We ran r2SCAN meta-GGA on Sr2MnPbTe4 (strontium manganese lead telluride) (P2/m, monoclinic) and found that its largest local magnetic moment (spin contribution) is 4.698 μ_B.
We ran GGA-PBEsol on TiTaCo2Si2 (titanium tantalum cobalt silicide) (Amm2, orthorhombic) (remark: without LO-TO splitting) and found that its highest Γ-point phonon frequency is 431 1/cm.
When intermetallic HfTiCu (I4mm, tetragonal) is calculated with GGA-PBEsol, the C13 is 108.8 GPa, the C33 is 178.7 GPa, the C44 is 79.28 GPa, the ħω_p (directional average) is 3.428 eV, the basal-plane Drude plasma energy ħω_p is 3.614 eV and the intraband plasma frequency ωp (E ∥ c) is 3.023 eV.
We ran PET-OMAD-S (machine-learned potential) on intermetallic La2Au3Ga (Pmm2, orthorhombic) (remark: doubtful: it relaxed to a cell whose proportions differ from the given one's by over 8%) and found that its E_f is -0.84 eV/atom.
When ordered Ga0.5Al0.5Sb (P-4m2, tetragonal) is calculated with DFT-LDA, the volume is 28.0 Å^3/atom.
When Fe2Zn2Ge (iron zinc germanide) (P-3m1, trigonal) is calculated with AM05, the near-Fermi-level density of states (DOS, window half-width ≈ 0.2 eV) is 0.594 states/eV per atom, the spin polarisation of the electronic states near the Fermi level is -17.70 % and the largest local magnetic moment (spin contribution) is 2.045 μ_B.
We ran GGA-PBEsol on SnGeSi4 (P3m1, trigonal) (uniaxial strain ε = +1.6% along [0001]) (remark: without LO-TO splitting) and found that its highest Γ-point phonon frequency is 468 1/cm.
We ran GGA-PBEsol on RbCs2TeH (P4/mmm) and found that its lowest zone-centre optic mode frequency (negative when imaginary) is 25.87 1/cm, its average high-frequency dielectric constant is 4.360 and its orientationally averaged refractive index in the long-wavelength limit is 2.088.
We ran rVV10 on TiMo2S5Se (P3m1, trigonal) and found that its volume is 19.2 Å^3/atom.
We ran AM05 on ZrTiAg2Cu2In2 (P-4m2, tetragonal) and found that its E_f is -0.12 eV/atom.
We ran rMS-RPBEl on ZnPb2Se3 (P-3m1) and found that its near-Fermi-level density of states (DOS, window half-width ≈ 0.2 eV) is 0.015 states/eV per atom.
When ordered TaW0.5Mo0.5 (P4mm, tetragonal) is calculated with TM, the volume is 16.7 Å^3/atom.
When GeAsSe (Pnna, orthorhombic) is calculated with r2SCAN+D3(BJ), the distance from Se to its farthest first-shell neighbor is 2.378 angstrom.
When Hg4Se3S (Amm2) (at 1 GPa) is calculated with r2SCAN meta-GGA, the volume is 29.5 Å^3/atom.
When intermetallic TiNbVW (F-43m, cubic) (ε_biax = +1.5% in the (001) plane, all other strains zero) is calculated with HSE06 hybrid DFT, the lowest zone-centre optic mode frequency (negative when imaginary) is 128.7 1/cm.
We ran LDA (VWN) on intermetallic Ta2WCu (Fm-3m, cubic) and found that its calculated band-gap energy is 0.00 eV.